Calculated properties

Task: estimate the PBEsol+DMFT at 600 K with a fixed double counting, paramagnetic result for Co2FeTi (Fm-3m) (double counting: fixed, kelvin: 600).
Answer: energy gap from paramagnetic DMFT 0.0 eV, largest long-lived local moment along one axis in paramagnetic DMFT 2.5 Bohr magnetons and maximum DMFT instantaneous local moment √⟨m_z²⟩ 2.74 Bohr magnetons